Computed values

Compound  Symmetry  Method  Result
Sc<sub>6</sub>PdAu<sub>5</sub>  Cmmm  DFT-r2SCAN  Sc 3d PDOS at E<sub>F</sub> (states/eV/Sc atom) 0.72; Pd 4d PDOS at E<sub>F</sub> (states/eV/Pd atom) 0.19; Au 5d PDOS at E<sub>F</sub> (states/eV/Au atom) 0.088
TiFeIr<sub>4</sub>Zn<sub>2</sub>  P4/mmm  DFT-r2SCAN  Ti 3d PDOS at E<sub>F</sub> (states/eV/Ti atom) 0.14; Fe 3d PDOS at E<sub>F</sub> (states/eV/Fe atom) 0.13; Ir 5d PDOS at E<sub>F</sub> (states/eV/Ir atom) 0.22; Zn 3d PDOS at E<sub>F</sub> (states/eV/Zn atom) 0.009
Ba<sub>3</sub>ZrRu<sub>2</sub>O<sub>9</sub>  P6<sub>3</sub>/mmc  DFT-r2SCAN  Ba 5d PDOS at E<sub>F</sub> (states/eV/Ba atom) 0.041; Zr 4d PDOS at E<sub>F</sub> (states/eV/Zr atom) 0.081; Ru 4d PDOS at E<sub>F</sub> (states/eV/Ru atom) 1.35; O 2p PDOS at E<sub>F</sub> (states/eV/O atom) 0.14
ordered TiGe<sub>1.5</sub>Si<sub>0.5</sub>  C222<sub>1</sub>  DFT-r2SCAN  Ti 3d PDOS at E<sub>F</sub> (states/eV/Ti atom) 0.74; Ge 4s PDOS at E<sub>F</sub> (states/eV/Ge atom) 0.015; Ge 4p PDOS at E<sub>F</sub> (states/eV/Ge atom) 0.13; Si 3p PDOS at E<sub>F</sub> (states/eV/Si atom) 0.12